Crystal & Symmetry & Case & Method & Remark & Result \\
\hline
wolframite-type magnesium molybdate & - & Ga on the Mo site, 1/4 substitution & DD-RSH-CAM & doubtful: the k-mesh, or the interpolation on it, may be too coarse & calculated energy gap between occupied and unoccupied states 0.738 eV \\
BaPtZn₃ & I4mm & (100)-oriented surface, 4.4-Å-thick slab & HSE & - & calculated Eg 0.00 eV \\
Y₅Pd₄Ga & P4/mmm & (110)-oriented surface, 9.8-Å-thick slab & r²SCAN & - & γ_surf 1.12 J m-2 \\
Cs2Ga3 & I4/mmm & (101) surface, 11.6 Å film & BEEF-vdW & - & work function 1.93 eV \\
LaRuGe & P4/nmm & (100)-oriented surface, 4.3-Å-thick slab & r2SCAN+SOC & - & work function 3.32 eV \\
Bi2O2Te & I4/mmm & Se substituting for Te, 1 in 5 & GGA-PBEsol & - & ΔE_sub -0.29 eV \\
Y₃GaSe₆ & Cmc2₁ & - & r²SCAN & - & mean atomic volume 26.2 Å^3/atom \\
α-triphosphorus pentanitride & C2/c & Ge on the P site (site 1 of 2), 1/12 substitution & r²SCAN & - & M_tot per cell 0.999 μB; max. atomic spin moment ms 0.196 μB \\
BaHfP₂ & R-3m & - & r²SCAN & - & cell length a 3.960 Å; lattice parameter c 21.64 Å; density ρ 6.405 g/cc; mean nearest-neighbour distance 2.805 Å; minimum nearest-neighbour distance 2.681 Å \\
Mn2SnF6 & P-31m & (11-20) surface, 8.3 Å film & GGA-PBEsol & - & valence band maximum below the vacuum level 4.79 eV \\
SiP (silicon phosphide) & P-3m1 & - & r2SCAN+D3(BJ) & - & cell length a 3.524 Å; lattice parameter c 7.618 Å \\
Sr₂MgSb₂ & Cmc2₁ & - & DFT-LDA & doubtful: it includes the strain energy of another functional's geometry & formation energy from the elements -0.96 eV/atom \\
HfZr₂PtAu₂Al₃ & Amm2 & - & r²SCAN & - & density of electronic states g(E) within roughly 0.4 eV on either side of the Fermi level 0.365 states/eV per atom \\
Sc₄Ni₃PtPd₄Zn₂Cd₂ & Fmm2 & - & r²SCAN & - & density of electronic states g(E) within roughly 0.4 eV on either side of the Fermi level 0.511 states/eV per atom; Sc₂Pt₂Pd₂ZnCd–Sc₂Ni₂Pd₂ZnCd mixing energy (P-4m2 endmembers as reference) 5.610 meV atom⁻¹ \\
Y₂NiF₈ & C2/m & (110)-oriented surface, 16.5-Å-thick slab & r²SCAN & - & valence band maximum below the vacuum level 5.57 eV \\
TiPdAl & P6₃/mmc & neutral Ti on the Pd site, 36 atoms per supercell & HSE & - & density of electronic states g(E) within roughly 0.4 eV on either side of the Fermi level 0.473 states/eV per atom \\
ZnIn₂ & Fm-3m & Ge on the In site, 1/16 substitution & r²SCAN & doubtful & ΔE_sub 0.58 eV \\
tetragonal potassium borohydride & - & (001)-oriented surface, 9.8-Å-thick slab & r²SCAN & - & E_vac − E_CBM 0.52 eV \\
TaVO₅ & Pmc2₁ & neutral Ta vacancy, 28 atoms per supercell & DSH & doubtful & calculated widest DOS gap near the Fermi level EF 1.324 eV \\
MoCu₅ & P4/mmm & (110)-oriented surface, 9.0-Å-thick slab & r²SCAN & - & work function 4.39 eV \\
K₂Cd₃SnP₄ & Cm & (010)-oriented surface, 6.4-Å-thick slab & r²SCAN & - & mean nearest-neighbour distance 2.672 Å; geometric slab thickness excluding atomic radii 5.035 Å; minimum nearest-neighbour distance 2.469 Å \\
Co3Pt2Al & - & (110) film, about 8 Å thick ({110} on the underlying tetragonal axes), with Ti for the outermost Al & GGA-PBEsol & - & calculated Eg 0.00 eV \\
Ag₆Zn₆Sn & C2/m & Cd on the Ag site (site 3 of 3), 1/12 substitution & OFR2 & doubtful: the cells may differ in a second way, such as a distortion that only some of them made, so their differences needn't come from the stated change & density of electronic states g(E) within roughly 0.4 eV on either side of the Fermi level 0.252 states/eV per atom \\
Cu3AgCd2Ge2Te8 & C2 & - & PET-MAD-S 1.6+D3(BJ) (machine-learned potential) & - & shear modulus (VRH average) 17.94 GPa; E_VRH 48.05 GPa; largest normal-mode wavenumber at the simulation cell's Brillouin-zone center 226.4 cm⁻¹; Cu₂CdGeTe₄–Ag₂CdGeTe₄ mixing energy (I-42m endmembers as reference) 2.964 meV atom⁻¹; Voigt-Reuss-Hill Poisson ratio ν_VRH 0.339; isotropic aggregate VP 3.489 km/s \\